Simulation summary

Compound, Symmetry, System, Method, Remark, Surface energy [J m⁻²]
Al2 O5 Si1, Cmcm, "(0 0 1) face, 4.5 Å film", PET-MAD-S 1.6+D3(BJ) (machine-learned potential), -, 2.2
CaH2, Fm-3m, "(110) surface, 11.4 Å film", SevenNet-0 (machine-learned potential), -, 0.6
MnRuP2, Pmn21, "(100) surface, 4.4 Å film", DFT-PBEsol, doubtful, 2.1
Pd1 Si2 Sr1 Zn1, I-4m2, "(1 0 0) face, 4.3 Å film", PET-OMat-S (machine-learned potential), -, 0.9
As2 B6 N3 P1, P31m, "(10-10) face, 4.5 Å film", PET-MAD-S 1.6 (machine-learned potential), -, -0.2
Au1 Pb4 Rh1, I422, "(1 0 0) face, 7.1 Å film", PET-OMAD-S (machine-learned potential), -, 0.4
Ta2BP, R-3m, "(11-20) surface, 5.0 Å film", DFT-PBEsol, -, 2.7
Al1 N3 Sc2, C2/m, "(0 0 1) face, 17.7 Å film", DFT-r2SCAN, -, 2.2
ordered PbS0.6Se0.4, R-3m, "(11-20) face, 8.5 Å film", DFT-PBEsol, -, 0.4
geikielite (MgTiO3), R-3, "(11-20) surface, 10.2 Å film", DFT-PBE, -, 1.2
NaCd, Pmmn, "(010) surface, 13.1 Å film", PBE+D2, doubtful: it includes the strain energy of another functional's geometry, 0.8
m-HfO2, -, "(0 0 1) face, 7.9 Å film", DFT-PBE, -, 1.2
IrPtSi2, P21/m, "(010) surface, 7.2 Å film", PW91, doubtful: it includes the strain energy of another functional's geometry, 1.8
In2Ga2AlP5, Imm2, "(010) surface, 6.0 Å film", PET-OMat-S (machine-learned potential), -, 0.7
rhombohedral Sb, R-3m, "(11-20) surface, 4.4 Å film", MACE-MPA-0 (machine-learned potential), -, 0.3
Cu2 Ru1, I4/mmm, "(0 0 1) face, 11.6 Å film", DFT-PBE, -, 1.6